Computed values

rhombohedral Ge5STe4 [R-3m, #166] | DFT (LDA) (remark: doubtful: the gap is so narrow that the bands may be inverted) | mean electron effective mass: 0.03 electron masses
tetragonal intermetallic Ta3NbPd4 [I4/mmm, #139] | DFT (r2SCAN) | density: 13.72 g/cm³ | mean distance to the nearest neighbour: 2.796 Å | lattice constant a: 5.593 Å | lattice constant c: 8.213 Å | mean distance from Nb to its 12 nearest neighbours: 2.833 Å | mean distance from Ta to its 12 nearest neighbours: 2.833 Å
monoclinic rubidium tin zinc telluride Rb2SnZn2Te4 [C2/m, #12] | DFT (r2SCAN) | volume: 34.5 Å³ per atom
monoclinic barium molybdenum oxide Ba3MoO6 [C2/m, #12], +2% biaxial strain in the (010) plane | DFT (r2SCAN) | calculated band gap: 2.33 eV
FePtAl2 [P4/mmm] | mBEEF | formation energy: -0.84 eV per atom
orthorhombic W3TaCN3 [Pmm2, #25] | DFT (r2SCAN) | volume: 10.4 Å³ per atom
Ca2CdBi2 [Cmc21] | DFT (r2SCAN) | hole mass (harmonic mean over directions): 0.102 m_e | shear modulus (Hill average): 19.09 GPa | Young's modulus (Hill average): 47.71 GPa | Poisson's ratio (Hill average): 0.250 | longitudinal speed of sound in a polycrystal: 2.981 km/s
tetragonal titanium aluminum carbide TiAlC2 [P4/mmm, #123] | DFT (PBEsol) | elastic Debye temperature: 798.0 K
trigonal Zr2CN4 [P-3m1, #164] | DFT (LDA) | lowest optical phonon at the zone centre (negative if imaginary): 151.2 cm⁻¹
triclinic CsSiTe3 [P-1, #2] | DFT (r2SCAN) | lowest optical phonon at the zone centre (negative if imaginary): 34.28 cm⁻¹
monoclinic GaAl2InP2Sb2 [Pm, #6] | PET-OMAD-S (machine-learned potential) | elastic Debye temperature: 289.4 K
rhombohedral Cd6SeTe5 [R3, #146] | DFT (LDA) | calculated band gap: 0.54 eV
FeCo2Pb [Fm-3m] | DFT (r2SCAN) | net magnetic moment: 1.50 μB per atom
AuCoP [F-43m] | DFT (r2SCAN) | density: 10.53 g/cm³ | mean distance to the nearest neighbour: 2.450 Å | lattice constant a: 5.657 Å | mean distance from the Au site to its 4 nearest neighbours: 2.450 Å
orthorhombic magnesium mercury zinc sulfide MgHg2Zn2S5 [Imm2, #44] | PET-OMAD-S (machine-learned potential) (remark: without LO-TO splitting) | highest zone-center phonon frequency: 378 cm⁻¹
rock-salt NaCl [Fm-3m], +2.4% biaxial strain in the (110) plane, other dimensions held | QSGW | calculated band gap: 9.19 eV [observed: unstrained NaCl (rock salt, Fm-3m): band gap 8.75 eV (mostly low-temperature values)]
orthorhombic Au2Na4PAs [Amm2, #38] | hybrid DFT (HSE06) | density: 5.504 g/cm³ | mean distance to the nearest neighbour: 2.694 Å | lattice constant a: 5.838 Å | lattice constant b: 8.781 Å | lattice constant c: 6.966 Å | mean distance from the As site to its 2 nearest neighbours: 2.509 Å
W3Se2Te4 [P3m1] | MVS | calculated smallest direct gap: 0.304 eV
rock-salt MgS [Fm-3m] | DFT (PBEsol) | mean lattice thermal conductivity at 300 K: 18.18 W/(m K) | mean lattice thermal conductivity at 300 K with a single isotope of each element: 19.13 W/(m K)
orthorhombic Co4La2Ge3As [Amm2, #38] | MACE-MPA-0 (machine-learned potential) | formation energy: -0.65 eV per atom
orthorhombic CdHg4Se4Te [Imm2, #44] | DFT (r2SCAN) | density: 7.371 g/cm³ | mean distance to the nearest neighbour: 2.694 Å | lattice constant a: 4.440 Å | lattice constant b: 4.440 Å | lattice constant c: 31.04 Å | mean distance from the Cd site to its 4 nearest neighbours: 2.740 Å
tetragonal barium strontium indium nitride BaSr3In4N4 [I4mm, #107] | PET-OMAD-S (machine-learned potential) | shear modulus (Hill average): 35.04 GPa | Young's modulus (Hill average): 88.09 GPa | highest zone-centre vibration of the computed cell: 588.2 cm⁻¹ | energy of mixing from SrInN and BaInN in the P4/nmm structure: 16.38 meV/atom | Poisson's ratio (Hill average): 0.257 | longitudinal speed of sound in a polycrystal: 4.226 km/s
hexagonal intermetallic Mg6CuGa2 [P-62m, #189] | hybrid DFT (HSE06) | calculated band gap: 0.00 eV
tetragonal potassium zinc aluminum sulfide KZn2AlS4 [I-42m, #121] | DFT (PBEsol) | elastic Debye temperature: 248.8 K